Calculated properties

Crystal; Symmetry; System; Method; Remark; Result
baddeleyite-type HfO2; -; substitutional N on the O site (NO), on the O site with 4 Hf neighbours at a mean 2.20 Å, net spin 1 μB at charge 0 and 0 μB at charge -1, in a metastable form at charge 0; DD-r2SCAN; "one charge is never the lowest (negative U); such values missed their lab check"; "vertical photoluminescence energy for electron capture at charge 0 3.24 eV; vertical optical transition energy for electron ionization at q = -1 5.78 eV"
Si-I; -; H interstitial defect next to substitutional S (H_i–S_Si), net spin 0 μB at charge +1 and 1 μB at charge 0; DD-r2SCAN; "depends on the cell's size; such values missed their lab check"; "vertical photoluminescence energy for electron capture at charge +1 0.08 eV; vertical optical transition energy for electron ionization at q = 0 0.15 eV; vertical emission energy for recombination of a valence band hole with the defect in charge state 0 1.00 eV; E_abs for hole photoemission to the valence band from q = +1 (vertical) 1.07 eV"
α-quartz SiO2; P3221; interstitial Pt, net spin 1 μB at charge -1 and 0 μB at charge -2, in a metastable form at charge -2; DD-r2SCAN; "one charge is never the lowest (negative U); such values missed their lab check"; "vertical photoluminescence energy for electron capture at charge -1 0.40 eV; vertical optical transition energy for electron ionization at q = -2 3.88 eV; vertical emission energy for recombination of a valence band hole with the defect in charge state -2 6.70 eV; E_abs for hole photoemission to the valence band from q = -1 (vertical) 10.18 eV"
wurtzite GaN; -; Ga vacancy next to substitutional As on the N site (VGa–AsN), net spin 0 μB at charge -1 and 1 μB at charge -2; DD-r2SCAN; "the same atoms are lower as another defect; a lower electronic state was found; one charge is never the lowest (negative U); such values missed their lab check"; "vertical photoluminescence energy for electron capture at charge -1 0.49 eV; vertical optical transition energy for electron ionization at q = -2 1.69 eV; vertical emission energy for recombination of a valence band hole with the defect in charge state -2 2.00 eV; E_abs for hole photoemission to the valence band from q = -1 (vertical) 3.20 eV"
α-Al2O3; -; substitutional Se on the O site (SeO), net spin 0 μB at charge +4 and 1 μB at charge +3; HSE06 hybrid DFT; "it has rearranged away from the named sites; one charge is never the lowest (negative U); an unsure charge correction; such energies were too low in their lab check"; "vertical photoluminescence energy for electron capture at charge +4 2.85 eV; vertical optical transition energy for electron ionization at q = +3 6.98 eV; vertical emission energy for recombination of a valence band hole with the defect in charge state +3 1.14 eV; E_abs for hole photoemission to the valence band from q = +4 (vertical) 5.27 eV"
β-N4Si3; -; substitutional Mn on the Si site (MnSi), net spin 2 μB at charge +1 and 3 μB at charge 0; DD-r2SCAN; such values missed their lab check; "vertical photoluminescence energy for electron capture at charge +1 5.22 eV; vertical optical transition energy for electron ionization at q = 0 6.80 eV; vertical emission energy for recombination of a valence band hole with the defect in charge state 0 0.15 eV; E_abs for hole photoemission to the valence band from q = +1 (vertical) 1.73 eV"
zinc blende GeSi; F-43m; Si vacancy next to substitutional B on the Ge site (VSi–BGe), an ordered alloy, net spin 0 μB at charge +1 and 1 μB at charge 0; HISS; such values missed their lab check; "vertical photoluminescence energy for electron capture at charge +1 0.99 eV; vertical optical transition energy for electron ionization at q = 0 1.25 eV; vertical emission energy for recombination of a valence band hole with the defect in charge state 0 0.10 eV; E_abs for hole photoemission to the valence band from q = +1 (vertical) 0.36 eV"
monoclinic O2Zr; -; substitutional Co on the Zr site (CoZr), net spin 5 μB at charge 0 and 4 μB at charge -1; HISS; such values missed their lab check; "vertical photoluminescence energy for electron capture at charge 0 3.19 eV; vertical optical transition energy for electron ionization at q = -1 6.09 eV"
4H-SiC; P63mc; O on C's site, on the quasi-cubic site of C, net spin 1 μB at charge +1 and 0 μB at charge 0, in a metastable form at charge +1; HISS; such values missed their lab check; "vertical photoluminescence energy for electron capture at charge +1 0.41 eV; vertical optical transition energy for electron ionization at q = 0 2.67 eV; vertical emission energy for recombination of a valence band hole with the defect in charge state 0 1.01 eV; E_abs for hole photoemission to the valence band from q = +1 (vertical) 3.27 eV"
diamond-cubic Ge; Fd-3m; lattice vacancy next to substitutional C (VGe–CGe), net spin 1 μB at charge -1 and 2 μB at charge -2; HISS; "the spin is unsure; such values missed their lab check"; "vertical photoluminescence energy for electron capture at charge -1 0.37 eV; vertical optical transition energy for electron ionization at q = -2 0.60 eV; vertical emission energy for recombination of a valence band hole with the defect in charge state -2 0.46 eV; E_abs for hole photoemission to the valence band from q = -1 (vertical) 0.70 eV"